DFT results

Calculations on the aqueous conversion of [Pb(SO4)2(H2O)3]²⁻ (roughly square pyramidal, singlet, ligand bound by 2 sulfuryl O) to [Pb(SO4)2]²⁻ (pyramidal, with the ion at the apex, singlet, ligand bound by 4 sulfuryl O) (balanced by liquid water; ligand, in any protonation state: sulfate) with LC-ωPBE-D3(BJ)/SMD//B3LYP-D4 with no outer waters (remark: not checked against measurements) yield a standard Gibbs energy change at 25 °C of -19.2 kJ/mol.

Calculations on a vacant O site with 2 N occupying 2 adjacent O sites, near the amorphous Al2O3/amorphous InGaZnO4 interface (at a depth of 6.4 Å in amorphous InGaZnO4 from interface 1) with HSE (remark: one site in one model) yield a net spin moment (charge state +5) of 1 μB and a largest Hirshfeld spin of one atom, on N (charge state +5) of 0.52 μB.

Calculations on the reaction MoO2(acac)2* → MoO2(CH3C(O)CC(CH3)O)(acac)* + H* on Mo(110) precovered with 5.7 CH3 per nm² (1.75 nm² cell, acac: acetylacetonate) with harmonic transition-state theory on rev-vdW-DF2 (remark: this method missed its lab check on clean surfaces' barriers; may be too fast, as any rise to the separated fragments isn't counted) yield a log10 of the forward rate constant in s⁻¹ (200 °C) of 7.9, a log10 of the forward rate constant in s⁻¹ (300 °C) of 8.8, a log10 of the forward rate constant in s⁻¹ (400 °C) of 9.5 and a log10 of the reaction probability per collision from the gas (300 °C, if the layer doesn't block it) of 0.0.

Calculations on the prereaction complex for the insertion MoI4(g) + SiCl2(g) → Mo(SiCl2I)I3(g) (in the S = 1 spin state) with PBE0-D3(BJ)//ωB97X-D3(BJ) (remark: not checked against measurements) yield an enthalpy at 298 K relative to the separated reactants of -35.1 kJ/mol.

Calculations on the reaction N2H4* → NH2NH* + H* on Ru(0001) precovered with 1.9 chd per nm² (1.59 nm² cell, chd: 1,3-cyclohexadiene) with rev-vdW-DF2 (remark: this method missed its lab check on clean surfaces' barriers; the clean surface's cell may differ in width) yield an energy of the transition state less that on the clean surface, both relative to the gas of 0.37 eV.

Calculations on TiCl* on Si/Ti-terminated Ti5Si3(0001) with RPBE//rev-vdW-DF2 (remark: the same calculation in rev-vdW-DF2 missed its lab check) yield a formation energy (against Ti(s), HCl(g) and H2(g)) of -2.08 eV.

With DD-PBE0 on HSE06 geometries, we obtain for a zirconium-site vacancy in zirconium silicate [I41/amd, tetragonal] (charge -1, spin 1/2, about C1 symmetry, nucleus: Zr with 8 O at 1.98 to 2.38 Å, 2.38 Å from the atom with the most spin) (remark: this charge is never the stable one; the state is in doubt; the isotropic part is numerically unsure by about 3 MHz; the isotropic part lacks core polarization) an isotropic ⁹¹Zr hyperfine coupling a of 7.37 MHz.

Calculations on the reaction Si-O + NH3 → Si-NH2 + H-O of one molecule with one Si-O bond in CaMgSi2O6 in the amorphous state (unperturbed glass, typical 1.68 Å Si–O bond, attacked Si bonded to 4 O, the O that leaves bonded to 2 Si and 1 Mg at 96° and 126° to the bond) with r2SCAN+rVV10 (remark: a learned potential made the glass) yield a Bader charge of the attacked Si of 3.22 e and a Bader charge of the leaving O of -1.66 e.

Calculations on an O atom (bonded to C, and to Pd of the surface; accepting an H bond from O) of intact adsorbed hexafluoroacetylacetone (enol) on pristine Pd(111) (at a coverage of 0.95/nm²) with r2SCAN ΔSCF on r2SCAN+rVV10 geometries (remark: not checked against measurements) yield a core-level O 1s binding-energy shift (relative to O bonded to C in gaseous Hhfac, after adding the adsorbate-free surface's work function) of -3.37 eV, an initial-state part of the O 1s shift (relative to O bonded to C in gaseous Hhfac, after adding the adsorbate-free surface's work function) of -0.17 eV and a final-state (screening) part of the O 1s shift (relative to O bonded to C in gaseous Hhfac, after adding the adsorbate-free surface's work function) of -3.20 eV.

Calculations on a vacuum-separated HfO2 (001) slab containing 6 cation planes and constructed from the tetragonal structure (space group P42/nmc) (Miller indices referred to a 3.6 × 3.6 × 5.2 Å cell, 1 NH3 adsorbed per 25 Å² surface cell on each side) with r2SCAN+rVV10 (remark: not checked against measurements; the film left that phase as it relaxed, and what it became depends on the search) yield an excess stress per face along the cell's 5.04 Å edge (positive if tensile) of -2.40 N/m and a magnitude of the shear excess stress per face along the cell's 5.04 Å edge of 4.55 N/m.

With r2SCAN on r2SCAN+rVV10 geometries, we obtain for a surface O atom (bonded to Ga, and to Si of the adsorbate; 0.3 Å below the adsorbate-free surface's top heavy atom; one of 2 alike) beside the adsorbed product of the step O-H* + O-SiH(NMe2)2* → (O)2SiH(NMe2)* + HNMe2 (earlier: SiH(NMe2)3 binds at O-H and loses NMe2 as HNMe2) on amorphous InGaZnO4 with 6.9 OH per nm² (coverage 0.86 per nm²) (remark: one small patch, and a learned potential made the glass; the surface is metastable, as it has a lower form; the product may have lower forms) a Bader charge of O (ground state) of -1.48 e, a Bader charge of O (with the core hole, counting its charge) of -0.85 e and a range of the initial-state O 1s shifts over the like atoms (highest less lowest) of 0.15 eV.

With LAK on r2SCAN geometries, we obtain for a Zn atom (bonded to 4 O; 3.49 Å from the defect) at interstitial H (charge +1; as a hydroxyl; nearest metals In at 2.4 Å, Zn at 2.4 Å, In at 2.7 Å, Zn at 2.7 Å and In at 2.7 Å) in amorphous In-Zn mixed oxide with a molar In-to-Zn ratio of 1:1 (remark: such values missed their lab check; a learned potential made the glass; the sign means little, as η is near 1) a quadrupole coupling C_Q of ⁶⁷Zn of -13.0 MHz.

Calculations on the gas-phase ion-pair formation e⁻ + Pt(MeCp)Me2(NH2) → PtMe2(NH2)⁺ + MeCp⁻ + e⁻ with r2SCAN-D4//ωB97X-D3(BJ) (remark: not checked against measurements) yield a thermochemical threshold energy at 0 K of 8.08 eV.

With DFT-LDA, we obtain for AlN in the flat-layer P6_3/mmc-type hexagonal structure (planarity imposed), with In on 8.33% and La on 8.33% of cation sites (relaxed lattice parameters and positions (zero stress), one Al40In4La4N48 SQS, no configurational averaging) (remark: the same calculation in HSE06 missed its lab check) a computed band gap (counting any defect levels) of 2.19 eV.

With PBE0-D3(BJ)/SMD//B3LYP-D4, we obtain for HF2⁻ attack on SiH2(OH)-H in water leading to Si–H cleavage (1 M etchant, 3 more waters treated explicitly, associative channel) (remark: this method missed its lab check; the change with temperature is unreliable) a log10 of the Eyring rate per bond in s⁻¹ (80 °C, 1 mol/L of etchant) of 4.1.

With r2SCAN with semicore states, we obtain for an O atom (bonded to 3 In and 1 Zn at 1.98 to 2.36 Å) in a-InGaZnO (In:Ga:Zn = 2:1:3) (non-defective cell, melt-quench realization 4) (remark: such values missed their lab check; a learned potential made the glass) a quadrupole coupling C_Q of ¹⁷O of -1.84 MHz.